Simulation summary

Si dangling bond (backed by three Si) with added O near the interface of SiO2 on Si0.75Ge0.25(001) strained to Si, at a depth of 0.8 Å in the Si0.75Ge0.25 from interface 2
functional: DFT-r2SCAN
remark: one site in one model; shallow levels aren't counted; a lower structure may be missing; the passivant also bonds to other atoms
defect charge q stable over the whole Si0.75Ge0.25 bandgap: -1 e

As on Si's site near the interface of pseudomorphic Si0.75Ge0.25 on Si(001), Si0.75Ge0.25 side of interface 1, depth 2.1 Å, 4 Si first neighbours
functional: DFT-r2SCAN
remark: one site in one model; shallow levels aren't counted
defect charge q stable over the whole Si0.75Ge0.25 bandgap: 1 e